DFT results

Ba$_3$La [I4/mmm] by DFT-PBEsol → volume 48.2 Å³/atom